Calculated properties

compound  symmetry  case  theory  average nearest-neighbor distance [angstrom]  extent of the slab's atomic coordinates along the surface normal [angstrom]  minimum nearest-neighbour distance [angstrom]
Co2 Ge2 Y1  I4/mmm, tetragonal  (100) face, 7.8 Å film  PBEsol  2.413  6.302  2.266